Computed values

Within rev-vdW-DF2, interstitial carbon under the surface of ferromagnetic cobalt(0001) (2.1 C atoms/nm², lowest-energy site 2.15–4.3 Å below the surface) (remark: this method missed its lab check on pure metals) is found to have an absorption energy (C taken from gaseous CH4 minus 2 H2, negative if exothermic) of 1.91 eV and an energy relative to C on the surface of 0.02 eV.
Within r2SCAN+rVV10 on rescaled rev-vdW-DF2 geometries, subsurface S interstitial in Nb(110) (1.6 S atoms/nm², lowest-energy site within 2.15 Å below the surface) (remark: the same calculation in rev-vdW-DF2 missed its lab check on pure metals; a host atom moved far off its site) is found to have an absorption energy (S taken from gaseous H2S minus H2, negative if exothermic) of -1.10 eV and an energy relative to S on the surface of 2.45 eV.